At the r2SCAN+rVV10 level, Ra2I3Br [C2/m] shows a nearest-neighbour bond length d(Ra–Br) of 3.41 angstrom and a nearest-neighbour bond length d(Ra–I) of 3.54 angstrom.
According to DFT (r2SCAN), CaMg₂Al [Cmcm, #63] has an absorption cross section per unit volume of a small sphere in water from 400 to 700 nm of 15 μm²/μm³ and an absorption cross section per unit volume of a small sphere in water from 700 to 1350 nm of 3.2 μm²/μm³.
According to r2SCAN+U, SrMn(PO₄)₂ [C2/m, #12] has a Pugh's ratio B/G of 1.44, a longitudinal sound velocity of 6.51 km s⁻¹, a shear wave velocity of 3.91 km s⁻¹, an average elastic wave velocity v_m of 4.32 km s⁻¹, a θ_Debye of 558 K and a minimum lattice thermal conductivity of 1.5 W/m·K.
At the DFT (r2SCAN) level, CrMnFe₆ [R-3m, #166] shows a nearest-neighbour bond length d(Cr–Fe) of 2.47 angstrom, a first-neighbor distance r(Fe–Fe) of 2.49 angstrom and a nearest-neighbour bond length d(Mn–Fe) of 2.50 angstrom.
According to DFT (r2SCAN), Ba3Lu2O7 [I4/mmm] has a spontaneous magnetization of 0.12 T and a spin polarization of the density of states at the Fermi level of -90 %.
According to DFT (r2SCAN), EuAg₂SnS₄ [I222, #23] has a 4d orbital population per Ag atom (occupied states) of 9.8, a normalized first moment of the occupied Ag 4d projected density of states about the VBM of -4.56 eV, a 5d orbital population per Eu atom (occupied states) of 1.2, a 4f orbital population per Eu atom (occupied states) of 7.0, a normalized first moment of the occupied Eu 4f projected density of states about the VBM of -0.05 eV and a 5s orbital population per Sn atom (occupied states) of 1.2.
According to r2SCAN+U, Ca₂TaVO₆ [P2₁/c, #14] has a volumetric mass density of 5.81 g/cm3.
According to r2SCAN+rVV10, AgTeS2 [Pmn21] has a nearest-neighbour bond length d(Te–S) of 2.32 angstrom and a nearest-neighbour bond length d(Ag–S) of 2.46 angstrom.
According to r2SCAN+rVV10, Cs₂CoCrS₄ [Fddd, #70] has a hole effective mass along the a axis of 1.1 m0, a hole effective mass along the c axis of 12 m0 and a hole mass along the b-axis of 30 m0.
At the r2SCAN+U+rVV10 level, HgCrSbCl₆ [P312, #149] shows a ΔH_f of -0.95 eV atom⁻¹.
At the DFT (r2SCAN) level, YFe8Al4 [I4/mmm] shows an ω_p of 3.42 eV, a Fermi-surface rms average of v_F of 3.17 ×10⁵ m/s, a bulk resistivity × electron mean free path of 16.3 ×10⁻¹⁶ Ω m², a minimum plasma frequency of 3.08 eV, a max. plasma freq. of 3.57 eV and a ρλ product along the best axis of 16.2 ×10⁻¹⁶ Ω m².
At the r2SCAN+U level, Ce₃PuO₈ [Cmmm, #65] shows an energy above the convex hull of 2 meV atom⁻¹ and a volumetric mass density of 8.21 g/cm3.
According to r2SCAN+rVV10, FeAs2O [Pmc21] has a rate of change of the band gap with pressure of -114 meV/GPa, a calculated change in band gap per unit volumetric strain of 3.41 eV, a calculated derivative of the smallest direct gap with respect to ln V of 3.41 eV, a volume scaling exponent of the magnetic moment of 0.11 and a bulk modulus under hydrostatic loading of 29.9 GPa.
At the DFT (r2SCAN) level, Nb6PdPt [I4/mmm] shows a reflectance at 450 nm of 59 %, a reflectance at 550 nm of 67 %, a reflectance at 633 nm of 66 % and a reflectance at 650 nm of 66 %.
According to r2SCAN+rVV10, La₄PtBr₅ [P-1, #2] has a hole effective mass m_h* at 7° from [100] of 0.22 m0, a hole effective mass at 9° from the b axis of 3.5 m0 and a m_h at 2° to the (001) plane normal of 4.3 m0.
According to r2SCAN+rVV10, C₂₄H₂₈LiN₈S₄Sm [I-4, #82] has a ΔH_f of -0.18 eV atom⁻¹.